DFT results

Q: What does rev-vdW-DF2 give for CH$_{2}$CH$_{2}$CH$_{2}$C(ads) → CHCH$_{2}$CH$_{2}$C(ads) + H(ads) on the Ir(111) surface (remark: not checked against measurements)?
A: The reaction energy E$_{rxn}$, non-interacting separate adsorbates is 0.05 eV.

Q: What does optB88-vdW//rev-vdW-DF2 give for SiCl$_{3}$CH$_{3}$(ads) → CH$_{3}$(ads) + SiCl$_{3}$(ads) on Ru(0001) (remark: not checked against measurements)?
A: The reaction energy E$_{rxn}$, non-interacting separate adsorbates is -1.22 eV.

Q: What does rev-vdW-DF2//r²SCAN+rVV10 give for the reaction [C4H10N]* + HfCl4 → Cl* + [C4H10N]HfCl3 at a full inhibitor layer of butylamine (bound by BuNH2 + OH* → C4H10N* + H2O; 4.2 per nm²), less one molecule per cell, on a-HfO$_{2}$ with an OH site density of 6.7 sites/nm² (simulation cell cross-section 1.19 nm²) (remark: not checked against measurements; one patch of a glass that a learned potential made)?
A: The ΔE, separated reactants → separated products is -0.23 eV.

Q: What does rev-vdW-DF2 give for the decomposition of adsorbed NO to N and O adatoms over Ru/Si-terminated RuSi(110) (CsCl prototype) (remark: not checked against measurements)?
A: The reaction energy E$_{rxn}$, non-interacting separate adsorbates is -1.68 eV.

Task: estimate the rev-vdW-DF2//r²SCAN+rVV10 result for the reaction HfCl4 → HfCl3* + Cl* at a full inhibitor layer of pyridine (bound by pyridine → C5H4N* + ½ H2; 4.5 per nm²), less one molecule per cell, on TiN (100), bare (simulation cell cross-section 1.78 nm²) (remark: not checked against measurements; other bonds change too).
Answer: energy change of reaction from isolated reactants to adsorbed products -0.55 eV

Q: What does r²SCAN+rVV10//rev-vdW-DF2 give for SiClI$_{3}$(ads) → SiI$_{3}$(ads) + Cl(ads) on Si-terminated C54-phase TiSi$_{2}$(111) (remark: not checked against measurements)?
A: The reaction energy E$_{rxn}$, non-interacting separate adsorbates is -0.89 eV.

Q: What does optB88-vdW//rev-vdW-DF2 give for SiN(CH$_{3}$)$_{2}$(ads) → N(CH$_{3}$)$_{2}$(ads) + Si(ads) on the Mo(110) surface (remark: not checked against measurements)?
A: The reaction energy E$_{rxn}$, non-interacting separate adsorbates is -0.34 eV.

Task: estimate the optB88-vdW//r²SCAN+rVV10 result for the reaction [C6H5S]* + HfCp(NMe2)3 → NMe2* + [C6H5S]Hf(C5H5)(NMe2)2 (HfCp(NMe2)3 = (cyclopentadienyl)tris(dimethylamido)hafnium) at a full inhibitor layer of benzenethiol (bound by PhSH → C6H5S* + ½ H2; 5.4 per nm²), less one molecule per cell, on bare Cu(111) surface (simulation cell cross-section 1.48 nm²) (remark: not checked against measurements; a surface atom is drawn up, over an unknown barrier; the separated products may be too high).
Answer: ΔE, separated reactants → separated products 2.52 eV